| formula | symmetry | system | theory | result |
|---|---|---|---|---|
| MoW6Al | C2/m, No. 12 | - | MS-B86bl | near-Fermi-level density of states (DOS, window half-width ≈ 0.4 eV) 0.562 states/eV per atom |
| Ca2Pd6Si | R-3m | (0001) surface, 10.1 Å film | r2SCAN meta-GGA | near-Fermi-level density of states (DOS, window half-width ≈ 0.2 eV) 0.297 states/eV per atom |